Formula  Symmetry  Functional  Width of the photon-energy range with hyperbolic dispersion [eV]  Mean imaginary dielectric constant ε₂ due to interband transitions at wavelengths of 800 to 2500 nm
Y6Pt2Sn  Immm  r²SCAN  0.00  38